Computed values

With ωB97M-V/SMD//B3LYP-D4, we obtain for TS2 for cleavage of the Zn–Se bond of the ZnSe model cluster Zn(OH)(H2O)2-SeH by HF in water (3 further explicit waters, etchant at 1 mol/L, a path on which the metal first binds the new group; at this point: Zn-Se breaks) a WBI(Zn–Se_leaving) of 0.06, an IAO charge on the central Zn atom of 1.57 e and a q_IAO(leaving Se) of -0.87 e.